Calculated properties

compound & system & functional & remark & result \\
\hline
low-density amorphous InGaZnO$_{4}$ (5.24 g/cm³) & O atom (bonded to 1 In and 2 Ga; to 1 In, 2 Ga and 1 Zn without the defect; 2.40 Å from the defect) at an O vacancy holding two H (charge +2; as one H on metal and a hydroxyl; the missing O was bonded to 2 In and 2 Zn; nearest metals In at 2.0 Å, In at 2.2 Å, Zn at 2.2 Å, Zn at 2.3 Å and Ga at 3.4 Å) & r2SCAN meta-GGA & such values missed their lab check; a learned potential made the glass; the sign means little, as η is near 1 & C_Q(¹⁷O) -4.47 MHz; η$_{Q}$ 0.96 \\
amorphous In-Ga-Zn oxide (In:Ga:Zn = 2:1:2) & O atom (neighbours Ga at 1.83 Å (which has 4 O), Ga at 1.86 Å (5 O), Zn at 2.11 Å (5 O); 3.39 Å from the defect) at an O vacancy (charge 0; the missing O was bonded to 2 In and 2 Zn; nearest metals In at 2.0 Å, In at 2.2 Å, Zn at 2.6 Å, Zn at 3.1 Å and In at 3.7 Å) & HSE06 on r2SCAN geometries & such values missed their lab check; a learned potential made the glass; it may ionize in a larger cell & C_Q(¹⁷O) 3.78 MHz; η$_{Q}$ 0.39 \\
amorphous In-Ga-Zn-O (In:Ga:Zn = 2:2:1) & O atom (bonded to 1 In, 1 Ga and 1 Zn at 1.83 to 2.18 Å), pristine, quenched model 1 & LAK on r2SCAN geometries & such values missed their lab check; a learned potential made the glass & C_Q(¹⁷O) -4.34 MHz \\
amorphous In-Ga-Zn-O (In:Ga:Zn = 4:2:3) & O atom (bonded to 3 In and 1 Ga at 1.88 to 2.24 Å), pristine, quenched model 5 & r2SCAN meta-GGA & such values missed their lab check; a learned potential made the glass; the sign means little, as η is near 1 & C_Q(¹⁷O) 0.87 MHz; η$_{Q}$ 0.94 \\